DFT results

| crystal | symmetry | theory | result |
|---|---|---|---|
| NaIn2UCl6 | R3 | r2SCAN+U | first-neighbor distance r(U–Cl) 2.76 Å; first-neighbor distance r(Na–Cl) 2.77 Å; first-neighbor distance r(In–Cl) 3.14 Å |
| cesium manganese hydride (Cs3MnH5) | No. 140 | r2SCAN shifted to the HSE06 gap | refractive index perpendicular to the c axis at 589 nm 1.77; refractive index for 589 nm light polarised parallel to the c-axis 1.79 |
| K2BiHCl6 | P1 | r2SCAN+rVV10 | electric field gradient Vzz at Bi -9.47 ×10²¹ V/m²; ηQ(Bi) 0.96; magnitude of e²qQ/h at the Bi site 96.7 MHz; highest ν_NQR(Bi) 14.8 MHz; electric field gradient Vzz at H 0.71 ×10²¹ V/m²; ηQ(H) 0.03 |
| Br4 Ga2 I4 Pt1 | No. 12 | r2SCAN+rVV10 | energy above the hull (EAH) 14 meV/atom; cohesive energy 2.79 eV per atom; volumetric mass density 5.05 g/cm^3; heat of formation with spin-orbit effects included -0.593 eV per atom |